Calculated properties

one gallium atom incorporated on the silicon sublattice of TiSi at 5.0 Å below the Si/Ti-terminated (210) face, axes labelled so that b < c < a by rev-vdW-DF2 (remark: this method missed its lab check on pure metals) → substitutional impurity formation energy (μ_Ga set by gaseous GaH₃ minus 3/2 H₂, μ_Si by bulk solid Si) -0.89 eV
Si-terminated (021) surface of C49-TiSi₂ containing one Ni-on-Ti point defect at a depth of 4.5 Å, a < c < b setting, Ni displaced off-site by rev-vdW-DF2 (remark: this method missed its lab check on pure metals; the real surface would probably be partly covered by its own adatoms) → E_sub (Ni replacing Ti, vs. solid Ti and FM solid Ni) 2.47 eV
single Mg-for-Si substitution in the top atomic plane of the Mo/Si-terminated tetragonal MoSi₂(110) slab by r²SCAN+rVV10 on rescaled rev-vdW-DF2 geometries (remark: the same calculation in rev-vdW-DF2 missed its lab check on pure metals) → formation energy of substitutional Mg on the Si site (referenced to the elemental solids) 0.19 eV, impurity segregation energy, E(this site) − E(same site type 4.5 Å deep) -1.36 eV
MnP-type RhSi(011) slab in which one Rh atom 0.5 Å below the Si-terminated surface is replaced by Sc, lattice parameters b < a < c, Sc moves off the lattice site on relaxation by r²SCAN+rVV10 on rescaled rev-vdW-DF2 geometries (remark: the same calculation in rev-vdW-DF2 missed its lab check on pure metals) → formation energy of substitutional Sc on the Rh site (referenced to the elemental solids) 0.36 eV, impurity segregation energy, E(this site) − E(same site type 3.3 Å deep) -0.66 eV
Sc in place of one Si atom 5.4 Å below the Sc-terminated ScSi(010) surface, axes c < a < b by rev-vdW-DF2 (remark: this method missed its lab check on pure metals; run without spin, though it may be magnetic) → formation energy of substitutional Sc on the Si site (referenced to the elemental solids) 3.15 eV
Rh substituting for one Ru atom 2.3 Å beneath the stepped Ru(101̄5) surface by rev-vdW-DF2 (remark: this method missed its lab check on pure metals) → formation energy of substitutional Rh on the Ru site (referenced to the elemental solids) 0.11 eV, impurity segregation energy, E(this site) − E(same site type 3.9 Å deep) 0.13 eV
In in place of one Ta atom 0.6 Å below the N-terminated ε-TaN(10-11) surface, In relaxes off the site by BEEF-vdW on rescaled rev-vdW-DF2 geometries (remark: the same calculation in rev-vdW-DF2 missed its lab check on pure metals) → substitutional impurity formation energy (μ_In set by gaseous InH₃ minus 3/2 H₂, μ_Ta by bulk solid Ta) -1.08 eV
single Ta_Si defect 0.4 Å beneath the Si-terminated ZrSi₂(021) surface, setting with b > a > c, off-site relaxation of Ta by RPBE on rescaled rev-vdW-DF2 geometries (remark: the same calculation in rev-vdW-DF2 missed its lab check on pure metals; metastable, as a structure with a displaced host atom lies lower) → formation energy of substitutional Ta on the Si site (referenced to the elemental solids) 2.70 eV, impurity segregation energy, E(this site) − E(same site type 5.3 Å deep) 0.04 eV